crystal, space group, functional, remark, enthalpy of mixing ΔH_mix from the R-3m end members Hf₂MnCo₃ and Hf₂MnFe₃ [meV atom⁻¹]
Hf₄Mn₂Fe₃Co₃ intermetallic, #2, HSE06, doubtful: it includes the strain energy of another functional's geometry, -10.58